Computed values

formula; symmetry; theory; result
YNiCuSn; F-43m; HSE; calculated electronic band gap 0.00 eV
CaNpTiO6; P-31c; r²SCAN; net magnetization 0.095 T
Ba3Pt4Sn4; I-43m; r²SCAN; "elastic constant C11 117 GPa; elastic constant C12 53.1 GPa; elastic constant C44 6.8 GPa"
CoAuO2; P63/mmc; r2SCAN+U; "B/G 2.76; longitudinal wave velocity 5.38 km s⁻¹; sound velocity v_T (shear mode) 2.66 km s⁻¹; Debye sound velocity v_D 2.98 km s⁻¹; Debye temperature θ_D 400 K; glass limit of κ_lat 1.2 W/m·K"